Task: estimate the PET-OMat-S (machine-learned potential) result for BeZnS2 (P-4m2) (under an applied pressure of 1.5 GPa).
Answer: lattice thermal conductivity (κxx + κyy + κzz)/3 at room temperature 26.45 W m-1 K-1, κ_lat ⊥ c at room temperature 30.07 W m-1 K-1, lattice thermal conductivity κL along c at room temperature 19.22 W m-1 K-1 and isotopically pure lattice thermal conductivity κ_pure at room temperature, averaged over x, y and z 29.15 W m-1 K-1